First-principles data

| Crystal | Symmetry | Method | Result |
|---|---|---|---|
| ZrIr2Si2 | I4/mmm | r2SCAN | magnitude of the Ir quadrupole coupling constant 115 MHz; maximum iridium nuclear quadrupole resonance (NQR) frequency 57.3 MHz; zz component of the Si electric-field-gradient tensor in its principal axis system -0.34 ×10²¹ V/m² |
| SrIrGe | No. 198 | r2SCAN | magnitude of the Ir quadrupole coupling constant 404 MHz; maximum iridium nuclear quadrupole resonance (NQR) frequency 202 MHz |
| KHg₂ | No. 74 | r2SCAN | magnitude of the Hg quadrupole coupling constant 71.8 MHz; maximum mercury nuclear quadrupole resonance (NQR) frequency 36.0 MHz |
| KAuF6 | R-3m | r2SCAN | magnitude of the Au quadrupole coupling constant 7.78 MHz; maximum gold nuclear quadrupole resonance (NQR) frequency 3.89 MHz |
| CuAu₂Zn | No. 123 | r2SCAN | magnitude of the Au quadrupole coupling constant 121 MHz; maximum gold nuclear quadrupole resonance (NQR) frequency 64.2 MHz; zz component of the Zn electric-field-gradient tensor in its principal axis system 0.06 ×10²¹ V/m²; magnitude of the Zn quadrupole coupling constant 0.187 MHz; maximum zinc nuclear quadrupole resonance (NQR) frequency 0.056 MHz |
| LaAu₄Ga₄ | No. 137 | r2SCAN | magnitude of the Au quadrupole coupling constant 116 MHz; maximum gold nuclear quadrupole resonance (NQR) frequency 61.5 MHz |
| SrHgGeSe4 | Ama2 | r2SCAN+rVV10 | magnitude of the Hg quadrupole coupling constant 210 MHz; maximum mercury nuclear quadrupole resonance (NQR) frequency 109 MHz |
| CsHg2VCl8 | P-1 | r2SCAN+rVV10 | magnitude of the Hg quadrupole coupling constant 275 MHz; maximum mercury nuclear quadrupole resonance (NQR) frequency 141 MHz |